Computed values

## YPtCd [I4mm], neutral Cd vacancy, 27-atom cell, from the pure elements
LDA results
remark: doubtful: it includes the strain energy of another functional's geometry
formation energy: 0.41 eV

## monoclinic Hf1 Pt1 S4 [No. 12], neutral hafnium vacancy (V_Hf), 36-atom supercell, referenced to the pure elements
rev-vdW-DF2 results
remark: doubtful: it includes the strain energy of another functional's geometry
formation energy: 7.43 eV

## GeSi11 [P3m1], neutral Ge interstitial, 36-atom cell, Si-rich
rVV10 results
remark: doubtful: it includes the strain energy of another functional's geometry
formation energy: 3.25 eV

## tetragonal As1 In3 P2 [No. 119], neutral arsenic-on-indium antisite defect (As_In) (next to 4 P), 30-atom supercell, referenced to the pure elements
optB88-vdW results
remark: doubtful: it includes the strain energy of another functional's geometry
formation energy: 1.61 eV

## orthorhombic Ir5 Ru3 [No. 38], neutral ruthenium vacancy (V_Ru) (site 2 of 3), Ir-rich environment, 32 atoms per supercell
optB88-vdW results
remark: doubtful: it includes the strain energy of another functional's geometry
formation energy: 1.51 eV

## orthorhombic Ba2 O6 Sn1 Ti1 [No. 38], neutral oxygen vacancy (V_O) (next to 1 Ti), 30-atom supercell, referenced to the pure elements
PBEsol results
formation energy: 5.49 eV

## orthorhombic Mo1 Si4 W1 [No. 65], neutral molybdenum vacancy (V_Mo), 36-atom supercell, referenced to the pure elements
PET-OMat-S (machine-learned potential) results
formation energy: 3.89 eV

## cubic Ir1 Si1 [No. 198], neutral iridium-on-silicon antisite defect (Ir_Si), Ir-rich environment, 32 atoms per supercell
PBEsol results
remark: doubtful
formation energy: 1.58 eV